Computed values

1. methylated amorphous SiO2 with 2.8 Si-CH3/nm² and 1.4 OH/nm² (model of SiOCH), reaction [C4H12NSi]* + CoCp(CO)2 → [C4H12NSi]Co(C5H5)(CO)* + CO (CoCp(CO)2 = dicarbonyl(cyclopentadienyl)cobalt) at a full inhibitor layer of bis(dimethylamino)dimethylsilane (bound by SiMe2(NMe2)2 + H* → SiC4H12N* + C2H7N; 0.7 per nm²), 1.45 nm² surface unit cell, gas-phase pressure of 10 Pa: transition-state theory on r²SCAN+rVV10 (remark: not checked against measurements; one patch of a glass that a learned potential made; the slab may have a lower form; with estimated vibrations) activation energy of the reaction from the adsorbed state, from the local Arrhenius slope at 250 °C 1.69 eV, log10 of the frequency factor for reaction of the adsorbed molecule in s⁻¹ at 250 °C 12.3, log k (base 10, k in s⁻¹) for the surface reaction from the adsorbed state at 250 °C -4.1, log10 of the backward rate constant (s⁻¹) at 250 °C 12.1, log10 of the reaction probability per surface collision at 250 °C -16.9
2. the reaction RuH(PF3)* → Ru(PF3)* + H* on Al-terminated RuAl(100): r²SCAN+rVV10//rev-vdW-DF2 (remark: this method puts whole depositions too far uphill) ΔE of reaction with adsorbates at infinite separation 0.74 eV
3. bare Cu(111), RuO4 adsorbed, 0.88 nm² cell, gas at 10 Pa: transition-state theory on r²SCAN+rVV10 log10 of the equilibrium fractional coverage of the molecular (non-dissociated) precursor state at 250 °C, ignoring its reactions 0.0
4. Si3Ge (P-4m2) with As on 2.08% of the Si sites (7.5×10²⁰ cm⁻³), ordered alloy, periodic array of neutral dopants, site beside 2 Si and 2 Ge, at the undoped r2SCAN lattice, site symmetry mm2, no spin-orbit coupling: r²SCAN (remark: the same calculation in HSE06 missed its lab check; another form is close in energy, and other methods may prefer it) theoretical bandgap shift upon doping, measured between the host-like band edges 0.015 eV
5. tetragonal SrTiO3(001) (clean, TiO2-terminated), etch step Cl2(g) → Cl (on 1 O and 1 Ti) + Cl (on 1 Ti) (Cl2 breaking its Cl-Cl bond), in-plane supercell area: 1.21 nm2: r²SCAN+rVV10 (remark: not checked against measurements) adsorption energy E_ads prior to reaction, with negative values for exothermic adsorption -0.66 eV, ΔE from the separated reactants to the product -1.19 eV
6. CH3CH(CH3)CH(CH3)CH3 adsorbed at the Ru/Si-terminated (110) face of CsCl-type RuSi: detailed balance with unit sticking on r²SCAN+rVV10//rev-vdW-DF2 (remark: the same calculation in rev-vdW-DF2 missed its lab check on binding energies) log10(k_des/s⁻¹) at 200 °C 9.2, log10(k_des/s⁻¹) at 300 °C 10.4, log10(k_des/s⁻¹) at 400 °C 11.2
7. single Cu atom adsorbed on Ru(0001) with 1/4 of the top-layer Ru atoms replaced by Cu: RPBE (remark: the same calculation in r2SCAN+rVV10 missed its lab check on metal adatoms; the added element's arrangement is assumed) atomic adsorption energy with respect to the isolated atom (negative means binding) -2.735 eV
8. amorphous 4:2:3 indium-gallium-zinc oxide, Ga atom (neighbours O at 1.81, 1.87 and 1.93 Å; H at 1.56 Å; nearest metal Zn at 2.87 Å; 1.56 Å from the defect) at an O vacancy holding one H (charge +1; as H on metal; the missing O was bonded to 1 In, 1 Ga and 1 Zn; nearest metals Ga at 1.9 Å, Zn at 2.3 Å, In at 2.6 Å, Zn at 3.0 Å and In at 3.5 Å): r²SCAN (remark: such values missed their lab check; a learned potential made the glass) nuclear quadrupole coupling constant C_Q of ⁷¹Ga 26.6 MHz, quadrupolar asymmetry parameter ηQ 0.88
9. F_O in a-InGaZnO4, Fermi level at the conduction band edge, reference states ½F2 and ½O2, oxygen site with original nearest neighbors Zn (1.91 Å) and In (2.16, 2.16, 2.29 Å): HSE06 (remark: a learned potential made the glass; not checked against measurements; one site in one model; includes a lasting rearrangement of the glass) formation energy of the defect in the -1 charge state 1.40 eV
10. pristine Ir(111), C atom (bonded to H, 2 C and Hf; one of 5 alike) of intact adsorbed HfCp(NMe2)3, θ = 0.98 nm⁻²: r²SCAN on r²SCAN+rVV10 geometries Bader charge on C in the ground state -0.19 e, range of initial-state C 1s core-level shifts among like atoms (max − min) 0.11 eV
11. zinc blende GeSi, ordered atomic arrangement assumed, at 300 K in the relaxation time approximation: PBEsol (partly with r²SCAN force constants) + Boltzmann transport (3- and 4-phonon and isotope scattering) (remark: the real, disordered material conducts heat much less well) frequency at which the cumulative κL reaches 10% of its total 0.68 THz, frequency at which the cumulative κL reaches 50% of its total 1.9 THz, frequency at which the cumulative κL reaches 90% of its total 3.7 THz
12. vacuum-separated Hf0.5Zr0.5O2 (111) slab containing 3 cation layers and constructed from the monoclinic structure (space group P21/c), layered Hf/Zr ordering, 4 adsorbed H2O per face, 49 Å² surface cell: r²SCAN+rVV10 (remark: not checked against measurements) total energy referenced to the bulk monoclinic (P21/c) crystal and isolated H2O molecules at T = 0 K -86.3 meV per cation